Within HSE06, a (11$\bar{2}$0) slab of RbAuTe in P6$_{3}$/mmc, no. 194 (4.7-Å-thick slab) is found to have an E$_{vac}$ − E$_{CBM}$ of 1.90 eV.
A (010) slab of beta-UCdO$_{4}$ (7.1-Å-thick slab) was studied in r2SCAN, where its E$_{vac}$ − E$_{CBM}$ equals 4.90 eV.
Within PBEsol, Zr substituting for Sc in Sc2Fe3Al in P63/mmc (1 in 12) is found to have a density of states within about 0.4 eV of the Fermi energy of 0.898 states/eV per atom, an electron spin polarization in an energy window around E$_{F}$ of -10.69 %, a total spin moment per cell of 19.34 Bohr magnetons and a highest spin magnetic moment among all atomic sites of 1.418 Bohr magnetons.
Within HSEsol, KTlCdSnTe$_{4}$ in I222, no. 23 is found to have a calculated bandgap energy of 1.69 eV.
Within r2SCAN, a neutral Ga-on-In antisite (GaIn) (next to 1 As and 3 N) in InGaNAs in Cm, no. 8 (32-atom supercell, referenced to the pure elements) is found to have a formation energy E$_{f}$ of 0.10 eV.
A neutral Ga-on-Mn antisite (GaMn) (11-fold site) in Mn$_{3}$Ga$_{4}$ in R$\bar{3}$m, no. 166 (calculated in a cell of 28 atoms) was studied in HISS, where its density of states within about 0.4 eV of the Fermi energy equals 0.279 states/eV per atom, its electron spin polarization in an energy window around E$_{F}$ equals -17.50 %, its total spin moment per cell equals 39.31 Bohr magnetons and its highest spin magnetic moment among all atomic sites equals 3.876 Bohr magnetons.
Within PET-MAD-S 1.6 (machine-learned potential), a (110) slab of VW$_{2}$Si$_{6}$ in I4/mmm, no. 139 (9.0-Å-thick slab) is found to have a specific surface energy of 2.38 J m-2.
A neutral Al vacancy (next to 8 Al and 4 Ti) in TiAgAl2 in P4mm (32-atom cell) was studied in r2SCAN, where its average outward displacement of the defect's nearest neighbors equals -0.049 Å and its maximum host-atom displacement Δr$_{max}$ equals 0.218 Å.
A Mn dopant on a Fe site (MnFe) (site 2 of 2) in Fe$_{2}$TlSnO$_{6}$ in R3, no. 146 (substituted fraction x = 1/8) was studied in HSE06, where its highest spin magnetic moment among all atomic sites equals 4.315 Bohr magnetons.
In2Al3GaN6 in Pm was studied in r2SCAN, where its electron effective mass m* equals 0.22 mₑ.
Within N12-SX, a (101) slab of FrCdP in P4/nmm, no. 129 (8.0-Å-thick slab) is found to have a calculated lowest direct bandgap of 0.741 eV.
Within HSE06, Sb substituting for Sn in Ti2Sn in P63/mmc (25% Sb) is found to have a density of states within about 0.4 eV of the Fermi energy of 0.621 states/eV per atom.
Within optB86b-vdW, Sn4BiTe5 in I4/m (remark: doubtful: it includes the strain energy of another functional's geometry) is found to have an enthalpy of formation of -0.26 eV/atom.
ordered Rb0.5K2.5P(11-20) in P3m1 (14.1 Å film) was studied in PBEsol, where its E$_{vac}$ − E$_{CBM}$ equals 2.24 eV.
Within PBEsol, a neutral interstitial F atom in CuGaO4Si in I2_12_12_1 (28-atom cell) is found to have a total spin moment per cell of 1 Bohr magnetons and a highest spin magnetic moment among all atomic sites of 0.321 Bohr magnetons.
Within PET-OMAD-S (machine-learned potential), Ta$_{3}$TiVC$_{5}$ in I4mm, no. 107 is found to have a bulk modulus B$_{0}$ of 289 GPa.